Computed values

## TiN(100) with O on N sites, 2.8 per nm², starting from the bare surface, recoil ejection of Ti from the surface, kick along the outward normal to the Ti atom, which has 3 Ti-N and 2 Ti-O bonds to the surface and lies 0.22 Å below the highest atom, 0.71 nm² cell at 0 K
r2SCAN molecular dynamics results
remark: not checked against measurements; the free atom's calculated spin isn't the real one's; from the kinematics of one elastic head-on hit from behind, so not a sputtering threshold
minimum He ion energy needed to transfer the threshold recoil energy: 28.1 eV
minimum Ne ion energy needed to transfer the threshold recoil energy: 9.60 eV
minimum Ar ion energy needed to transfer the threshold recoil energy: 8.08 eV
minimum Kr ion energy needed to transfer the threshold recoil energy: 8.65 eV
minimum Xe ion energy needed to transfer the threshold recoil energy: 10.2 eV
electron energy E_e required to produce the threshold recoil in a head-on elastic collision: 152 keV